DFT results

Task: estimate the r2SCAN-L result for Hf2CSe MAX phase (remark: doubtful: it includes the strain energy of another functional's geometry).
Answer: E_f -1.27 eV per atom